Simulation summary

We ran PET-OMat-S (machine-learned potential) on cubic intermetallic NbFe2 in Fd-3m, No. 227 and found that its volume per atom is 13.2 A^3/atom.
When high-pressure uranium(VI) oxide is calculated with r2SCAN, the calculated band gap is 2.29 eV. Measurements on UO3 (phase not stated) find a band gap of 2.3 eV.